Calculated properties

[DFT-PBEsol] CIn2NV4 in No. 164, (10-10)-oriented surface, 7.8 Å thick film: work function = 3.80 eV
[r2SCAN+D3(BJ)-ATM] YPd2Si (yttrium palladium silicide) in No. 194, (11-20)-oriented surface, 10.6 Å thick film: work function = 3.98 eV
[DFT (r2SCAN)] PdAgZnIn intermetallic in No. 216, (110)-oriented surface, 9.0 Å thick film: work function = 4.52 eV
[DFT (r2SCAN)] Sc2Co3Si in P63/mmc, (10-10) surface, 8.6 Å film (remark: doubtful): work function = 3.65 eV
[rVV10] GeNbTe4 in No. 36, 2D sheet, 2 monolayers: work function = 4.63 eV
[DFT-PBEsol] AsCuSe in No. 62, (100)-oriented surface, 11.6 Å thick film (remark: doubtful): work function = 4.40 eV
[vdW-DF2] Cs2VF4 (cesium vanadium fluoride) in No. 139, (001)-oriented surface, 14.6 Å thick film (remark: not the ground state): work function = 1.85 eV
[r2SCAN+D3(BJ)] NbWMo2C2 (niobium tungsten molybdenum carbide) in No. 4, (001)-oriented surface, 6.1 Å thick film: work function = 3.92 eV